{"formula": "Sc4SeS3", "sg": "Pm-3m", "xc": "DFT (r2SCAN)", "mean interband ε2 from 800 to 2500 nm": 2.0}
{"formula": "Zn2AgPd8", "sg": "No. 12", "xc": "DFT (r2SCAN)", "mean interband ε2 from 800 to 2500 nm": 50}
{"formula": "ZnPdSrSb2", "sg": "No. 129", "xc": "DFT (r2SCAN)", "mean interband ε2 from 800 to 2500 nm": 14}
{"formula": "YBi", "sg": "P63/mmc", "xc": "r²SCAN+rVV10", "mean interband ε2 from 800 to 2500 nm": 12}
{"formula": "Sc3Pd2Si4", "sg": "C2/m", "xc": "DFT (r2SCAN)", "mean interband ε2 from 800 to 2500 nm": 30}
{"formula": "In2Sr3Ge", "sg": "No. 63", "xc": "DFT (r2SCAN)", "mean interband ε2 from 800 to 2500 nm": 12}
{"formula": "Rh2SiBi", "sg": "No. 26", "xc": "DFT (r2SCAN)", "mean interband ε2 from 800 to 2500 nm": 25}
{"formula": "Mn2CoAu", "sg": "P4/mmm", "xc": "DFT (r2SCAN)", "mean interband ε2 from 800 to 2500 nm": 38}